Calculated properties

Formula	Space group	System	Method	Remark	Result
MgZn3S2Te2	#160	-	OFR2	-	mh* (harmonic average over directions) 0.354 m₀
CrMoIr8	P4/m	-	BEEF-vdW	-	net magnetic moment μ 0.17 μB/atom
CsLiSe	P4/nmm	-	DFT (LDA)	-	bulk modulus 25 GPa
L12 TiIr3	Pm-3m	+2% biaxial strain in the (111) plane, other dimensions held	DFT-r2SCAN	-	average nearest-neighbour interatomic distance 2.741 angstrom; shortest Ir nearest-neighbour distance 2.741 angstrom; maximum distance from Ir to its first-shell neighbors 2.777 angstrom
CsRb3K2Tl2Te4	#6	-	DFT-r2SCAN	without LO-TO splitting	ω_max(Γ) 122 cm^-1
PtIn2	#225	(111)-plane biaxial strain: +1.2%	DFT-HSE06	-	calculated VBM–CBM gap 0.00 eV
YSc2In3Se6	#12	-	DFT-r2SCAN	-	mh* (harmonic average over directions) 0.217 m₀
Hf3TiCN2	I4mm	-	optB88-vdW	-	density of electronic states g(E) within roughly 0.2 eV on either side of the Fermi level 0.516 states/eV per atom
In2GeO	#166	-	DFT-HSE06	-	formation energy per atom -0.48 eV per atom
Sc2InAl3N6	#164	(0001)-plane biaxial strain: +0.8%	DFT-PBEsol	-	strain-induced change in total energy 2.030 meV atom⁻¹; average in-plane normal stress (+ tensile, − compressive) 4.233 GPa
Nb4TaMo3	P4/mmm	-	DFT-HSE06	doubtful: it includes the strain energy of another functional's geometry	formation energy per atom -0.11 eV per atom
double perovskite Ba2HoSbO6	-	-	MACE-MPA-0 (machine-learned potential)	not the ground state	volume 15.3 Å³ per atom